| formula | system | method | remark | result |
|---|---|---|---|---|
| Zr–N bond cleavage in Zr(OH)3-NHZr(OH)3 (a cluster model of an oxidized zirconium nitride surface) by H3PO4 in aqueous solution | 3 added explicit waters, c(etchant) = 1 mol/L, via initial addition of the new group to the metal | ωB97M-V/C-PCM//B3LYP-D4 | this method missed its lab check; includes the metal's uptake of water; the metal may hold too few waters; forms with a further bridge, which can be much lower, were left out | Gibbs energy of the reactant complex relative to the separated reactants (25 °C) -185.2 kJ/mol; Gibbs energy of the first transition state relative to the separated reactants (Zr-O forms, 25 °C) -199.7 kJ/mol; Gibbs energy of the intermediate relative to the separated reactants (with the bond whole and a new group other than water on the metal, 25 °C) -238.0 kJ/mol; Gibbs energy of the product complex relative to the separated reactants (25 °C) -265.2 kJ/mol |
| silicon nitride wet-etch step in which H2O cleaves the Si-N bond of the model cluster Si(OH)3-NH2 in aqueous solution | 1 further explicit water, in pure water, associative path | ωB97M-V/SMD//B3LYP-D4 | this method missed its lab check | Gibbs energy of the reactant complex relative to the separated reactants (25 °C) 13.6 kJ/mol; Gibbs energy of the first transition state relative to the separated reactants (Si-O forms and 2 H transfers, 25 °C) 67.7 kJ/mol; Gibbs energy of the intermediate relative to the separated reactants (adduct, 25 °C) -6.4 kJ/mol; Gibbs energy of the second transition state relative to the separated reactants (Si-N breaks, 25 °C) 1.3 kJ/mol; Gibbs energy of the product complex relative to the separated reactants (25 °C) -35.0 kJ/mol |
| aqueous oxidation of the Si-Si bond of SiH2(OH)-Si(SiH3)(GeH3)2 (a cluster model of SiGe) by peracetic acid | 3 additional explicit water molecules, 1 M etchant, stepwise oxidation | LC-ωPBE-D3(BJ)/SMD//B3LYP-D4 | this method missed its lab check | Gibbs energy of the reactant complex relative to the separated reactants (25 °C) 23.0 kJ/mol; Gibbs energy of the first transition state relative to the separated reactants (Si-O forms and H transfer, 25 °C) 81.4 kJ/mol; Gibbs energy of the intermediate relative to the separated reactants (adduct, 25 °C) 77.8 kJ/mol; Gibbs energy of the second transition state relative to the separated reactants (Si-O forms, Si-Si breaks and O-O breaks, 25 °C) 96.8 kJ/mol; Gibbs energy of the product complex relative to the separated reactants (25 °C) -484.4 kJ/mol |
| Si-Si bond oxidation by H2O2 in water (silicon cluster model Si(SiH3)2(OH)-SiH3) | 3 additional explicit water molecules, 1 M etchant, stepwise oxidation | ωB97M-V/C-PCM//B3LYP-D4 | this method missed its lab check | Gibbs energy of the reactant complex relative to the separated reactants (25 °C) 24.7 kJ/mol; Gibbs energy of the intermediate relative to the separated reactants (adduct, 25 °C) 87.6 kJ/mol; Gibbs energy of the second transition state relative to the separated reactants (Si-O forms, Si-Si breaks, O-O breaks and 3 H transfers, 25 °C) 110.0 kJ/mol; Gibbs energy of the product complex relative to the separated reactants (25 °C) -500.8 kJ/mol |
| the aqueous cleavage of the Ge-Si bond of GeH2(SiH3)-SiH3 (a cluster model of SiGe) by F⁻ | 3 further explicit waters, etchant at 1 mol/L, direct path with no adduct | PBE0-D3(BJ)/SMD//B3LYP-D4 | this method missed its lab check | Gibbs energy of the reactant complex relative to the separated reactants (25 °C) 36.8 kJ/mol; Gibbs energy of the first transition state relative to the separated reactants (Ge-F forms, Ge-O forms and Ge-Si breaks, 25 °C) 174.1 kJ/mol; Gibbs energy of the intermediate relative to the separated reactants (with the bond broken and a new group on the center, 25 °C) 168.4 kJ/mol; Gibbs energy of the second transition state relative to the separated reactants (H transfer, 25 °C) 168.3 kJ/mol; Gibbs energy of the product complex relative to the separated reactants (25 °C) 74.8 kJ/mol |
| the aqueous cleavage of the Si-Br bond of SiH3-Br by water (helped by HF) | 3 further explicit waters, etchant at 1 mol/L, associative path | ωB97M-V/C-PCM//B3LYP-D4 | this method missed its lab check | Gibbs energy of the reactant complex relative to the separated reactants (25 °C) 29.8 kJ/mol; Gibbs energy of the intermediate relative to the separated reactants (adduct, 25 °C) 13.5 kJ/mol; Gibbs energy of the second transition state relative to the separated reactants (Si-Br breaks and 2 H transfers, 25 °C) 19.0 kJ/mol; Gibbs energy of the product complex relative to the separated reactants (25 °C) -7.2 kJ/mol |
| Si-H bond oxidation by HOCl in aqueous solution (Si cluster model SiH(SiH3)2-H) | extra explicit H2O: 3, etchant: 1 mol/L, mechanism: one-step oxidation | LC-ωPBE-D3(BJ)/SMD//B3LYP-D4 | this method missed its lab check | Gibbs energy of the reactant complex relative to the separated reactants (25 °C) 28.8 kJ/mol; Gibbs energy of the transition state relative to the separated reactants (Si-O forms, H-O forms, Si-H breaks, O-Cl breaks and 2 H transfers, 25 °C) 173.2 kJ/mol; Gibbs energy of the product complex relative to the separated reactants (25 °C) -322.1 kJ/mol |
| the aqueous cleavage of the Si-C bond of Si(NH2)3-CH2SiH3 (a cluster model of SiCN) by acid hydrolysis with H3O⁺ | 3 further explicit waters, etchant at 1 mol/L, associative path | r²SCAN-D4/SMD//B3LYP-D4 | this method missed its lab check | Gibbs energy of the reactant complex relative to the separated reactants (25 °C) -30.7 kJ/mol; Gibbs energy of the first transition state relative to the separated reactants (Si-O forms and 2 H transfers, 25 °C) 14.9 kJ/mol; Gibbs energy of the first intermediate relative to the separated reactants (adduct, 25 °C) -89.9 kJ/mol; Gibbs energy of the second transition state relative to the separated reactants (Si-O forms and 2 H transfers, 25 °C) -19.2 kJ/mol; Gibbs energy of the second intermediate relative to the separated reactants (adduct, 25 °C) -92.4 kJ/mol; Gibbs energy of the third transition state relative to the separated reactants (Si-C breaks and H transfer, 25 °C) 34.4 kJ/mol |
| the aqueous cleavage of the Si-O bond of SiF3-OSi(OH)3 (a cluster model of SiO2) by H3PO4 | 3 further explicit waters, etchant at 1 mol/L, associative path | PBE0-D3(BJ)/SMD//B3LYP-D4 | this method missed its lab check | Gibbs energy of the reactant complex relative to the separated reactants (25 °C) 12.5 kJ/mol; Gibbs energy of the first transition state relative to the separated reactants (Si-O forms and H transfer, 25 °C) 15.9 kJ/mol; Gibbs energy of the first intermediate relative to the separated reactants (adduct, 25 °C) 3.6 kJ/mol; Gibbs energy of the second transition state relative to the separated reactants (Si-O forms, 25 °C) 33.6 kJ/mol; Gibbs energy of the second intermediate relative to the separated reactants (adduct, 25 °C) 20.2 kJ/mol; Gibbs energy of the third intermediate relative to the separated reactants (adduct, 25 °C) 21.8 kJ/mol |
| cleavage of the Si–H bond in the Si(GeH3)F2–H cluster model of SiGe by OH⁻ in aqueous solution | extra explicit waters: 3, etchant: 1 M, mechanism: associative | DLPNO-CCSD(T)/CBS//B3LYP-D4 plus ωB97M-V/SMD solvation | this method missed its lab check | Gibbs energy of the reactant complex relative to the separated reactants (25 °C) 36.0 kJ/mol; Gibbs energy of the first intermediate relative to the separated reactants (adduct, 25 °C) -52.3 kJ/mol; Gibbs energy of the second transition state relative to the separated reactants (Si-H breaks, 25 °C) 27.9 kJ/mol; Gibbs energy of the second intermediate relative to the separated reactants (with the bond broken and a new group on the center, 25 °C) 23.4 kJ/mol; Gibbs energy of the product complex relative to the separated reactants (25 °C) -142.7 kJ/mol |
| oxidation of SiH(GeH3)(SiH3)-SiH3 (a cluster analogue of SiGe) at its Si-Si linkage by H2O2 in aqueous media | 3 additional explicit water molecules, 1 M etchant, stepwise oxidation | r²SCAN-D4/SMD//B3LYP-D4 | this method missed its lab check | Gibbs energy of the reactant complex relative to the separated reactants (25 °C) 27.8 kJ/mol; Gibbs energy of the first transition state relative to the separated reactants (Si-O forms and 2 H transfers, 25 °C) 89.1 kJ/mol; Gibbs energy of the intermediate relative to the separated reactants (with the bond whole, 25 °C) 88.7 kJ/mol; Gibbs energy of the second transition state relative to the separated reactants (Si-O forms, Si-Si breaks, O-O breaks and H transfer, 25 °C) 88.5 kJ/mol; Gibbs energy of the product complex relative to the separated reactants (25 °C) -437.9 kJ/mol |
| aqueous cleavage of the Sn-O bond of Sn(OH)3-OIn(OH)2(H2O) (a cluster model of an oxide of In, Ga, Zn or Sn, such as IGZO or ITO) by oxalic acid | 3 added explicit waters, c(etchant) = 1 mol/L, via initial addition of the new group to the metal | ωB97M-V/SMD//B3LYP-D4 | this method missed its lab check; includes the metal's uptake of water; the metal may hold too few waters; forms with a further bridge, which can be much lower, were left out | Gibbs energy of the reactant complex relative to the separated reactants (25 °C) -23.9 kJ/mol; Gibbs energy of the intermediate relative to the separated reactants (with the bond whole and a new group other than water on the metal, 25 °C) -72.4 kJ/mol; Gibbs energy of the second transition state relative to the separated reactants (Sn-O breaks, 25 °C) -6.7 kJ/mol; Gibbs energy of the product complex relative to the separated reactants (25 °C) -21.7 kJ/mol |
| Si(OH)3-OB(OH)2 + HF + H3O⁺ reaction in water (Si-O cleavage, borosilicate glass cluster model) | 3 additional explicit water molecules, 1 M preassociated etchant, associative pathway | ωB97M-V/C-PCM//B3LYP-D4 | this method missed its lab check | Gibbs energy of the reactant complex relative to the separated reactants (25 °C) 26.3 kJ/mol; Gibbs energy of the first transition state relative to the separated reactants (Si-F forms and 2 H transfers, 25 °C) 54.6 kJ/mol; Gibbs energy of the intermediate relative to the separated reactants (adduct, 25 °C) 24.4 kJ/mol; Gibbs energy of the second transition state relative to the separated reactants (Si-O breaks and 2 H transfers, 25 °C) 44.5 kJ/mol; Gibbs energy of the product complex relative to the separated reactants (25 °C) 14.4 kJ/mol |
| OH⁻-induced Ge–Ge cleavage of GeH(GeH3)F-GeH3 in water (cluster model for Ge) | extra explicit waters: 3, etchant: 1 M, mechanism: associative | LC-ωPBE-D3(BJ)/SMD//B3LYP-D4 | this method missed its lab check | Gibbs energy of the reactant complex relative to the separated reactants (25 °C) 25.5 kJ/mol; Gibbs energy of the first intermediate relative to the separated reactants (adduct, 25 °C) 0.8 kJ/mol; Gibbs energy of the second intermediate relative to the separated reactants (with the bond broken and a new group on the center, 25 °C) 75.2 kJ/mol; Gibbs energy of the third transition state relative to the separated reactants (H transfer, 25 °C) 92.3 kJ/mol; Gibbs energy of the product complex relative to the separated reactants (25 °C) -6.4 kJ/mol |
| aqueous-phase V–O bond scission by HF + H3O⁺ in the V2O5 model cluster VO(OH)2-OVO(OH)2 | 3 extra explicit H2O, [preassociated etchant] = 1 M, via initial coordination of the entering group to the metal | ωB97M-V/SMD//B3LYP-D4 | this method missed its lab check; includes the metal's uptake of water; the metal may hold too few waters; forms with a further bridge, which can be much lower, were left out | Gibbs energy of the reactant complex relative to the separated reactants (25 °C) 28.3 kJ/mol; Gibbs energy of the first transition state relative to the separated reactants (V-F forms and H transfer, 25 °C) 43.7 kJ/mol; Gibbs energy of the first intermediate relative to the separated reactants (with the bond whole and a new group other than water on the metal, 25 °C) 11.0 kJ/mol; Gibbs energy of the second transition state relative to the separated reactants (H transfer, 25 °C) 32.4 kJ/mol; Gibbs energy of the second intermediate relative to the separated reactants (with the bond whole and a new group other than water on the metal, 25 °C) 31.1 kJ/mol; Gibbs energy of the third transition state relative to the separated reactants (V-O breaks, 25 °C) 44.8 kJ/mol |
| aqueous oxidation of the Si-Si bond of SiF-Si at a corner of a ten-atom cage cut from silicon and capped with H, as on a (111) face (a cluster model of silicon) by H2O2 | 3 additional explicit water molecules, 1 M etchant, stepwise oxidation | LC-ωPBE-D3(BJ)/SMD//B3LYP-D4 | this method missed its lab check | Gibbs energy of the reactant complex relative to the separated reactants (25 °C) 30.7 kJ/mol; Gibbs energy of the intermediate relative to the separated reactants (adduct, 25 °C) 83.7 kJ/mol; Gibbs energy of the second transition state relative to the separated reactants (Si-O forms, Si-Si breaks, O-O breaks and 2 H transfers, 25 °C) 105.4 kJ/mol; Gibbs energy of the product complex relative to the separated reactants (25 °C) -465.4 kJ/mol |